orthorhombic O₆SSi₃ (Cmm2) was studied in hybrid DFT (HSE06), where its calculated band gap E_g equals 1.8 eV.